According to BLYP, tarapacaite (K2CrO4) (remark: it relaxed far from the starting structure) has a highest phonon at Γ with LO-TO splitting of 933 cm⁻¹. According to PBE+D3, monazite-type LaVO4 has a highest phonon at Γ with LO-TO splitting of 917 cm⁻¹. At the PBE+U level, α-MoO3 [Pnma] (remark: it relaxed far from the starting structure) shows a highest phonon at Γ with LO-TO splitting of 1025 cm⁻¹. Experiment gives AlN (F-43m) a zone-centre LO phonon of 897 cm⁻¹ (zincblende). According to PBEsol, zinc-blende AlN has a highest phonon at Γ with LO-TO splitting of 881 cm⁻¹ and a LO phonon at Γ of 881 cm⁻¹. Experiment gives AlSb (F-43m) a zone-centre LO phonon of 339.9 cm⁻¹ (298 K, Raman scattering). According to PBE0, AlSb has a highest phonon at Γ with LO-TO splitting of 341 cm⁻¹ and a LO phonon at Γ of 341 cm⁻¹. According to OFR2, orthorhombic PdSe2 (remark: the same as without the splitting, since it is a metal in OFR2) has a highest phonon at Γ with LO-TO splitting of 260 cm⁻¹. According to r²SCAN+rVV10, K3SbS4 [Cmc2_1, no. 36] has a highest phonon at Γ with LO-TO splitting of 388 cm⁻¹. At the PBEsol, harmonic, on the crystal relaxed again in that level, TbPO4 [I41/amd] shows a highest phonon at Γ with LO-TO splitting of 1158 cm⁻¹. In the lab, LiCl (Fm-3m) shows a zone-centre LO phonon of 398 cm⁻¹ (derived from TO frequency and measured dielectric constants, Lyddane-Sachs-Teller relation). According to r²SCAN0, rock-salt LiCl [Fm-3m] has a highest phonon at Γ with LO-TO splitting of 407 cm⁻¹ and a LO phonon at Γ of 407 cm⁻¹. In the lab, CdSe (P63mc) shows a zone-centre LO phonon of 210 cm⁻¹ (bulk, Raman). According to r2SCAN, wurtzite CdSe has a highest phonon at Γ with LO-TO splitting of 203 cm⁻¹. According to PBE, spinel HgCr2S4 (remark: the same as without the splitting, since it is a metal in PBE) has a highest phonon at Γ with LO-TO splitting of 360 cm⁻¹. According to PBE+U, 2H-WSe2 [P63/mmc] has a highest phonon at Γ with LO-TO splitting of 300 cm⁻¹. Experimentally, KF (Fm-3m) has a zone-centre LO phonon of 326 cm⁻¹ (cubic). According to r²SCANh, KF [Fm-3m] has a highest phonon at Γ with LO-TO splitting of 327 cm⁻¹ and a LO phonon at Γ of 327 cm⁻¹. At the HSE06+D3 level, pyrochlore La2Hf2O7 [Fd-3m] shows a highest phonon at Γ with LO-TO splitting of 781 cm⁻¹. In the lab, GaSb (F-43m) shows a zone-centre LO phonon of 236 cm⁻¹ (zincblende, 298 K). According to HSE06, zinc-blende GaSb [F-43m] has a highest phonon at Γ with LO-TO splitting of 235 cm⁻¹ and a LO phonon at Γ of 235 cm⁻¹. According to PBE+U, BaMnO3 [P6_3mc, no. 186] has a highest phonon at Γ with LO-TO splitting of 641 cm⁻¹. In the lab, PbF2 (Fm-3m) shows a zone-centre LO phonon of 337 cm⁻¹ (fluorite, single crystal, 295 K). According to PBE0, PbF2 [Fm-3m, no. 225] has a highest phonon at Γ with LO-TO splitting of 326 cm⁻¹ and a LO phonon at Γ of 326 cm⁻¹. According to PBE+D3, β-MnS [F-43m] (remark: D3 may have made this false) has a highest phonon at Γ with LO-TO splitting of 339 cm⁻¹ and a LO phonon at Γ of 339 cm⁻¹. At the PBEsol, harmonic, on the crystal relaxed again in that level, tetragonal BiOCl shows a highest phonon at Γ with LO-TO splitting of 522 cm⁻¹. As measured, NiO (Fm-3m) has a zone-centre LO phonon of 580 cm⁻¹ (298 K, green NiO, infrared). At the HSEsol level, rock-salt NiO shows a highest phonon at Γ with LO-TO splitting of 601 cm⁻¹ and a LO phonon at Γ of 601 cm⁻¹. Experiment gives KI (Fm-3m) a zone-centre LO phonon of 139 cm⁻¹ (rock-salt, single crystal, from assignment of second-order Raman spectra). At the HSEsol level, KI [Fm-3m, no. 225] shows a highest phonon at Γ with LO-TO splitting of 136 cm⁻¹ and a LO phonon at Γ of 136 cm⁻¹. At the r²SCAN+D3 level, anatase TiO2 [I41/amd] shows a highest phonon at Γ with LO-TO splitting of 869 cm⁻¹. At the vdW-DF-cx level, Ti3GeC2 [P6_3/mmc, no. 194] (remark: the same as without the splitting, since it is a metal in vdW-DF-cx) shows a highest phonon at Γ with LO-TO splitting of 676 cm⁻¹. At the HSE06 level, rutile ZnF2 [P4_2/mnm, no. 136] shows a highest phonon at Γ with LO-TO splitting of 511 cm⁻¹. According to revPBE, RbFeMo2O8 [P-3m1, no. 164] has a highest phonon at Γ with LO-TO splitting of 922 cm⁻¹. At the HSE06+D3 level, Ti2InC [P6_3/mmc, no. 194] (remark: the same as without the splitting, since it is a metal in HSE06+D3) shows a highest phonon at Γ with LO-TO splitting of 687 cm⁻¹. At the LDA level, cubic perovskite RbCoF3 (remark: the same as without the splitting, since it is a metal in LDA) shows a highest phonon at Γ with LO-TO splitting of 429 cm⁻¹. In the lab, Ge (Fd-3m) shows a zone-centre LO phonon of 37 meV (300 K). According to vdW-DF3-opt2, diamond-cubic Ge [Fd-3m] (remark: the same as without the splitting, since it has no polar mode) has a highest phonon at Γ with LO-TO splitting of 278 cm⁻¹. In the lab, SrS (Fm-3m) shows a zone-centre LO phonon of 282 cm⁻¹. According to r²SCANh, rock-salt SrS has a highest phonon at Γ with LO-TO splitting of 292 cm⁻¹ and a LO phonon at Γ of 292 cm⁻¹. At the revPBE level, bismuthinite (Bi2S3) [Pnma, no. 62] (remark: it relaxed far from the starting structure) shows a highest phonon at Γ with LO-TO splitting of 296 cm⁻¹. According to revPBE+D3, perovskite KMgF3 has a highest phonon at Γ with LO-TO splitting of 532 cm⁻¹. According to RPBE, β-Bi2Mo2O9 has a highest phonon at Γ with LO-TO splitting of 917 cm⁻¹.